Computed values

revM11 predicts that Y replacing Mg (YMg) in NiAs-type MgTe (on 1 of 18 sublattice sites) (remark: doubtful) has a net spin moment of the cell of 1 μB and a largest spin moment on one atom of 0.027 μB.
GGA-PBEsol predicts that Au substituting for Ti in ilmenite NiTiO3 in R-3 (1 in 8) has a net spin moment of the cell of 15 μB and a largest spin moment on one atom of 1.478 μB.
vdW-DF-cx gives a neutral O vacancy defect (Va_O) (next to 3 V) in SrV₂O₅ in P2₁/m, monoclinic (32 atoms/cell) a net spin moment of the cell of 0.000 μB and a largest spin moment on one atom of 0.936 μB.
r²SCAN predicts that Pb replacing Ag (PbAg) in AgCuAsO₄ in I4̄, tetragonal (on 1 of 4 sublattice sites) has a net spin moment of the cell of 3 μB and a largest spin moment on one atom of 0.560 μB.
GGA-PBEsol gives a neutral O vacancy defect (VO) (site 2 of 3) in KCrC₄H₄O₁₀ in C2/m, monoclinic (40 atoms/cell) a net spin moment of the cell of 6 μB and a largest spin moment on one atom of 2.486 μB.
BLYP gives Ru replacing Al (RuAl) (site 1 of 4) in kyanite (Al₂SiO₅) in P1̄, triclinic (on 1 of 8 sublattice sites) a net spin moment of the cell of 1 μB and a largest spin moment on one atom of 0.783 μB.
r2SCAN+rVV10 predicts that Ge replacing B (GeB) in Mg₃BN₃ in P6₃/mmc, hexagonal (on 1 of 8 sublattice sites) has a net spin moment of the cell of 1 μB and a largest spin moment on one atom of 0.190 μB.
GGA-PBEsol gives a neutral F vacancy defect (VF) in Rb₂OsO₂F₄ in C2/m, monoclinic (36 atoms/cell) a net spin moment of the cell of 0.999 μB and a largest spin moment on one atom of 0.290 μB.
TASK predicts that a neutral As vacancy defect (VAs) (4-fold site) in Al₃B₃P₄As₂ in Cm, monoclinic (48 atoms/cell) has a net spin moment of the cell of 1 μB and a largest spin moment on one atom of 0.342 μB.
LDA+U gives Ni replacing In (NiIn) (site 2 of 2) in gamma-InSe in R3m, rhombohedral (on 1 of 14 sublattice sites) (remark: doubtful: the moment doesn't fit the electron count, so bands are partly filled on this k-mesh) a net spin moment of the cell of 1.25 μB and a largest spin moment on one atom of 0.868 μB.
r²SCAN gives a neutral Cl vacancy defect (VCl) in KAcCl₄ in P4/mmm, tetragonal (24 atoms/cell) a net spin moment of the cell of 1 μB and a largest spin moment on one atom of 0.081 μB.
GAM predicts that a neutral In vacancy in ScInAl2N4 in Pmm2 (32-atom cell) (remark: doubtful: the moment doesn't fit the electron count, so bands are partly filled on this k-mesh) has a net spin moment of the cell of 1.852 μB and a largest spin moment on one atom of 0.151 μB.
rev-vdW-DF2 predicts that Se replacing N (SeN) in beta-CuCNS in P6₃mc, hexagonal (on 1 of 8 sublattice sites) has a net spin moment of the cell of 0.999 μB and a largest spin moment on one atom of 0.283 μB.
r2SCAN0 predicts that Sn replacing As (SnAs) in Zn₂Si₂P₃As in C2, monoclinic (on 1 of 4 sublattice sites) (remark: doubtful) has a net spin moment of the cell of 0.500 μB and a largest spin moment on one atom of 0.158 μB.
GGA-PBEsol predicts that a neutral Rb vacancy defect (VRb) in Rb₂IrF₆ in Fm3̄m, cubic (36 atoms/cell) has a net spin moment of the cell of 5 μB and a largest spin moment on one atom of 0.590 μB.
r2SCAN+rVV10 gives Cr replacing Ge (CrGe) (site 2 of 2) in α-Ge₃N₄ (on 1 of 12 sublattice sites) a net spin moment of the cell of 2 μB and a largest spin moment on one atom of 1.632 μB.